Calculated properties

- monoclinic HfO2 in P21/c, no spin: DFT (r2SCAN) calculated band gap 4.59 eV [experimental value: HfO2 (monoclinic, P21/c): band gap 5.7 eV]